Computed values

* reaction CNH2* → CNH* + H* on Al-terminated D023-ZrAl3(110): optB88-vdW//rev-vdW-DF2 (remark: not checked against measurements) reaction energy at infinite separation of the adsorbed species -0.01 eV
* CHCHCCCHCHCC(a) → CCHCCCHCHCC(a) + H(a) on the Rh(100) facet: RPBE//rev-vdW-DF2 (remark: not checked against measurements) reaction energy at infinite separation of the adsorbed species 0.15 eV
* (111) surface of palladium carrying 3.8 Cl per nm² on the terrace, etch step *PdCl + *Cl → PdCl2(g) (the Pd is an adatom, and takes Cl from the terrace), 1.05 nm^2 surface supercell: rev-vdW-DF2//r2SCAN+rVV10 (remark: not checked against measurements; its electronic state is in doubt; the open-shell product is less sure) reaction energy to the separated products 3.12 eV, desorption energy of the volatile product 3.52 eV, product desorption energy from the most stable adsorption geometry found 3.66 eV
* the reaction H2* → 2 H* on Si-terminated IrSi(011) (axes b < a < c) precovered with 7.6 Si per nm², 1.57 nm² cell: RPBE//rev-vdW-DF2 (remark: not checked against measurements) reaction energy at infinite separation of the adsorbed species -0.90 eV
* β phase of the clean GaAs(001)-c(4×4) surface, reaction SbH3(g) → SbH2* + H* (dissociative adsorption) at the two atoms of one dimer (bare As and bare As), central dimer of the block, 1.28 nm² surface cell: rev-vdW-DF2//r2SCAN+rVV10 (remark: not checked against measurements; other bonds change too) energy of the product relative to the separated reactants 0.66 eV
* (0001)-oriented beta-Si3N4 with surface concentrations of 6.0 NH2/nm2 and 6.0 NH/nm2, reaction N-H* + N-InMe2* → (N)2InMe* + CH4 (later ligand exchange; following N-H* + InMe3 → N-InMe2* + CH4; the grafted In is bonded to one N and two NH2 of the surface), slab area 1.50 nm² per cell: HSE06-D3(BJ)//r2SCAN+rVV10 (remark: not checked against measurements) reaction energy to the separated products -0.19 eV, reaction energy to the adsorbed products, before desorption -0.34 eV, E_des of the gas-phase product 0.16 eV
* CHCHCHC(ads) → CCHCHC(ads) + H(ads) on hexagonal MoSi2(10-11) (Si termination): rev-vdW-DF2 (remark: not checked against measurements) reaction energy at infinite separation of the adsorbed species 0.12 eV
* hydroxylated monoclinic HfO2(-111), with 2.3 terminal OH and 2.3 bridging OH per nm², reaction O-H* + O-SiH(NMe2)2* → (O)2SiH(NMe2)* + HNMe2 (later ligand exchange; following O-H* + SiH(NMe2)3 → O-SiH(NMe2)2* + HNMe2; the grafted Si is bonded to one O of the surface), slab area 1.31 nm² per cell: rev-vdW-DF2//r2SCAN+rVV10 (remark: not checked against measurements; other bonds change too; the by-product is still bonded) reaction energy to the adsorbed products, before desorption 0.78 eV